Calculated properties

Q: What does r²SCAN+rVV10 shifted to the HSE06 gap give for C17H10ClF4N3 (P-1)?
A: The principal refractive index at 589 nm (axis inclined 45° to c) is 1.66, the index of refraction at 14° to the b-axis for a wavelength of 589 nm is 1.79 and the index of refraction at 589 nm along a principal axis tilted 38° from a is 1.96.

Task: estimate the r²SCAN result for Sc2ZrRh (P4/mmm).
Answer: plasma frequency 3.33 eV, rms Fermi velocity ⟨v_F²⟩^(1/2) 3.20 ×10⁵ m/s, ρ_0 × λ 15.4 ×10⁻¹⁶ Ω m², lowest Drude plasma frequency 2.67 eV, largest principal value of ω_p 3.62 eV and ρλ along the most favorable axis 13.9 ×10⁻¹⁶ Ω m²

Q: What does r²SCAN give for TiRhPdZn (F-43m)?
A: The Zn 3d orbital occupancy per atom is 10 and the occupied Zn 3d band center relative to the Fermi level is -7.47 eV.

Q: What does r²SCAN give for CeReB4 (Pbam)?
A: The σ_abs/V for a small spherical nanoparticle in water at λ = 400–700 nm is 11 μm²/μm³ and the σ_abs/V for a small spherical nanoparticle in water at λ = 700–1350 nm is 4.9 μm²/μm³.